Calculated properties

Crystal & System & Method & Remark & Result \\
\hline
polar orthorhombic (Pca21) HfO$_2$ with Ga on 18.8% of the cation sites and compensating vacancies on 4.69% of the O sites & zero stress, one Hf$_{26}$Ga$_6$O$_{61}$ SQS supercell, best unconstrained minimum-energy path found for switching 32 f.u. & PBEsol & not checked against measurements & switching barrier 71.0 meV per formula unit \\
polar orthorhombic (Pca21) ZrO2 with Mn on 6.25% of the cation sites and compensating vacancies on 3.12% of the O sites & stress-free, one quasi-random Zr30Mn2O62 cell, lowest unconstrained path found for polarization reversal in 32 formula units & r2SCAN+rVV10 & not checked against measurements; its saddle is one of uniform reversal & switching barrier 24.6 meV per formula unit \\
polar orthorhombic (Pca21) Hf0.5Zr0.5O2 with Mn on 6.25% of the cation sites and compensating vacancies on 3.12% of the O sites & stress-free, one quasi-random Hf15Zr15Mn2O62 cell, uniform polarization reversal with the polar and spacer layers swapping roles & r²SCAN & not checked against measurements & switching barrier 58.9 meV per formula unit; energy of the reversed state relative to the start, with the dopants left in place 38.3 meV per formula unit; spontaneous polarization (half the charge switched along c) 46.1 μC/cm² \\
wurtzite Al0.75Sc0.25N with Gd on 12.5% of the cation sites & stress-free, one quasi-random Al30Sc12Gd6N48 cell, lowest unconstrained path found for polarization reversal in 48 formula units & PBEsol & not checked against measurements & switching barrier 47.6 meV per formula unit \\
wurtzite AlN doped with 25% Yb on the cation sites & fully relaxed, one Al$_{36}$Yb$_{12}$N$_{48}$ SQS, uniform switching through the layered hexagonal (P6_3/mmc) structure & HSE06 on r2SCAN+rVV10 geometries & not checked against measurements & switching barrier 205.1 meV per formula unit \\
GaN (wurtzite), Ca content 16.7% and Zr content 16.7% of cation sites & zero stress, one Ga$_{32}$Ca$_8$Zr$_8$N$_{48}$ SQS supercell, best unconstrained minimum-energy path found for switching 48 f.u. & LDA & not checked against measurements & switching barrier 67.6 meV per formula unit \\
polar orthorhombic (Pca21) Hf0.5Zr0.5O2 with Fe on 12.5% of the cation sites and compensating vacancies on 3.12% of the O sites & stress-free, one quasi-random Hf14Zr14Fe4O62 cell, uniform polarization reversal through the tetragonal structure & r2SCAN+rVV10 & not checked against measurements & switching barrier 73.6 meV per formula unit; energy of the reversed state relative to the start, with the dopants left in place 61.8 meV per formula unit; spontaneous polarization (half the charge switched along c) 42.7 μC/cm² \\
wurtzite Al0.75Sc0.25N with B on 8.33% of the cation sites & (0001) film at 0% biaxial strain, one quasi-random Al32Sc12B4N48 cell, uniform polarization reversal through the layered hexagonal structure & LDA & not checked against measurements & switching barrier 168.7 meV per formula unit; energy of the reversed state relative to the start, with the dopants left in place 3.6 meV per formula unit \\
wurtzite AlN with Sc on 29.2% of the cation sites & stress-free, one quasi-random Al34Sc14N48 cell, uniform polarization reversal through the layered hexagonal structure & PBEsol & not checked against measurements & switching barrier 70.9 meV per formula unit; energy of the reversed state relative to the start, with the dopants left in place 2.0 meV per formula unit \\
Ti-alloyed polar Pca2₁ ZrO$_2$ with Ti on 18.8% of cation sites & no applied stress, one quasirandom Zr$_{26}$Ti$_6$O$_{64}$ supercell, single-domain homogeneous reversal by way of the T phase (P4_2/nmc) & r²SCAN & not checked against measurements & switching barrier 25.2 meV per formula unit; energy of the reversed state relative to the start, with the dopants left in place 0.4 meV per formula unit; spontaneous polarization (half the charge switched along c) 41.8 μC/cm² \\
B-doped wurtzite AlN with B on 25% of cation sites, confined to alternate (0001) planes & unstressed, Al$_{36}$B$_{12}$N$_{48}$ simulation cell, collective (uniform) polarization switching through a layered hexagonal intermediate structure & r²SCAN & not checked against measurements & switching barrier 353.0 meV per formula unit; energy of the reversed state relative to the start, with the dopants left in place 0.0 meV per formula unit \\
ZrO$_2$:(Ca,Mo) in the polar Pca2₁ phase, on 3.12% and 3.12% of cation sites respectively & zero pressure, single Zr$_{30}$CaMoO$_{64}$ SQS realization, uniform (no nucleation or domain walls) switching via Pbcm with through-plane O displacement past the cations & r²SCAN & not checked against measurements & switching barrier 140.1 meV per formula unit; energy of the reversed state relative to the start, with the dopants left in place -0.3 meV per formula unit; spontaneous polarization (half the charge switched along c) 71.2 μC/cm² \\